DFT results

1. OsAl(1 1 0) (Pm-3m, No. 221), thickness t = 8.5 Å: HSE06 work function 4.88 eV
2. Ru2CuAl3, (010) film, around 12 Å thick, {110} surface in the parent cubic setting, substitutional Ir on the outermost Ru sites: r2SCAN work function 4.68 eV
3. LaYZn2In2(11-20) (P-3m1, No. 164), thickness t = 4.6 Å: vdW-DF3-opt2 work function 3.98 eV
4. Ir2Ni5Ga (Fmmm), (110) surface, 8.3 Å film: PBEsol work function 5.27 eV